Computed values

[HSE06 hybrid DFT] C dangling bond on a top-layer C_Si antisite back-bonded to three C atoms near the polar-face SiO₂/4H-SiC interface (model 4), 0.9 Å into the 4H-SiC from interface 1, the Si face, (0001), of 4H-SiC against SiO2, total charge 0, reaction: C• + H2S → C-SH + H (remark: one path at one site in one model; the released atom ends up bonded, not free; not checked against measurements): energy of the initial state relative to the neutral dangling bond alone and H2S in the gas = 1.50 eV, energy of the transition state relative to the neutral dangling bond alone and H2S in the gas = 2.52 eV, energy of the final state relative to the neutral dangling bond alone and H2S in the gas = 0.20 eV
[HISS] a Si dangling bond (backed by two Ge and one O) near the interface of HfO2/SiO2 on Si0.75Ge0.25(001) strained to Si, 0.4 Å into the Si0.75Ge0.25 from interface 4, the lower (001) face of Si0.75Ge0.25 against SiO2, total charge 0, reaction: among the atoms of Si• + H2S, a step that breaks Hf-S and forms Si-S and Hf-H (remark: one path at one site in one model; not checked against measurements): energy of the initial state relative to the neutral dangling bond alone and H2S in the gas = -0.44 eV, energy of the final state relative to the neutral dangling bond alone and H2S in the gas = 0.11 eV